DFT results

compound, system, theory, remark, activation energy relative to the separately adsorbed reactants [eV]
Zn(C₂H₅) + H → Zn + C₂H₆ (all species adsorbed on Rh(111)), -, optB88-vdW//rev-vdW-DF2, "the same calculation in rev-vdW-DF2 missed its lab check; a lower path, on which other bonds change too, may exist", 1.19
reaction Ru(PhEt)(chd)* + O* → Ru(cyclo[CH2CHCHCHCHCH])(PhEt)* + OH* on Ru(0001) precovered with 7.5 O per nm², "1.59 nm² cell, PhEt: ethylbenzene, chd: 1,3-cyclohexadiene", rev-vdW-DF2, this method missed its lab check on clean surfaces' barriers, 1.02
surface reaction of acac ligands with adsorbed CH₃OH to adsorbed Hacac and CH₃O on Mo(111), "Hacac: acetylacetone (enol), acac: acetylacetonate", optB88-vdW//rev-vdW-DF2, the same calculation in rev-vdW-DF2 missed its lab check; the saddle has no imaginary mode on a rigid slab, 0.05
the reaction Ir(MeCp)(cod)* + H* → Ir(cod)* + MeCpH* on Ir(211), "MeCpH: 1-methylcyclopentadiene, cod: 1,5-cyclooctadiene", rev-vdW-DF2, this method missed its lab check; a much lower path may exist, 1.48
WOF₄(a) + SiH₃(a) → WOF₃(a) + SiH₃F(a) on a W(110) surface, -, RPBE//rev-vdW-DF2, -, 0.59
reaction MoCl* + H* → Mo* + HCl* on Mo/N-terminated β-Mo2N(001), -, optB88-vdW//rev-vdW-DF2, the same calculation in rev-vdW-DF2 missed its lab check, 2.84
reaction N(CH₃)₂* + O* → CH₃NCH₂* + OH* on the Cu(111) surface, -, RPBE//rev-vdW-DF2, -, 0.71